First-principles data

When ZnGa2SnP4 in I-42m is calculated with DFT-HSE06, the magnetization M is 0.00 μ_B/atom.
We ran DFT-r2SCAN on Ni3CoTe8 in Pmma and found that its magnetization M is 0.00 μ_B/atom.
When Sb18IF53 in P1 is calculated with optB86b-vdW, the magnetization M is 0.00 μ_B/atom.
We ran r²SCAN+rVV10 on RbY21Co14Si14Cl14 in P-3 and found that its magnetization M is 0.00 μ_B/atom.